At the r2SCAN level, NdTmS3 (P2_1/m) shows an electron effective mass of 0.45 m_e.
At the r2SCAN+rVV10 level, Rb2Hg3Te2 (C2/m) shows an electron effective mass of 0.22 m_e.
According to r2SCAN, Eu6SeO12 (R-3) has an electron effective mass of 6.70 m_e.
At the r2SCAN+U level, Sr4Fe3IrO12 (P4/m) shows an electron effective mass of 0.91 m_e.
At the r2SCAN level, Li2HgGeF8 (C2/m) shows an electron effective mass of 0.70 m_e.
At the r2SCAN+rVV10 level, K2DyTmSe4 (P2/m) shows an electron effective mass of 0.53 m_e.
At the r2SCAN level, Na2Cr2USe6 (C2/m) shows an electron effective mass of 1.10 m_e.
According to r2SCAN, CaTaAsO6 (P-31c) has an electron effective mass of 0.90 m_e.
According to r2SCAN+rVV10, AlVTe2O8 (P2_1/c) has an electron effective mass of 3.10 m_e.
According to r2SCAN+rVV10, BiSb3Te6 (R3m) has an electron effective mass of 0.19 m_e.
At the r2SCAN+rVV10 level, MgCdGe2As4 (I-4) shows an electron effective mass of 0.08 m_e.
At the r2SCAN+U level, Y2NiF8 (C2/m) shows an electron effective mass of 11.00 m_e.